γ-Ge3N4 (Fd-3m, cubic), under biaxial strain of +2% in the (111) plane, other dimensions fixed by DFT-LDA → theoretical smallest valence-to-conduction band gap at the same k-point 1.770 eV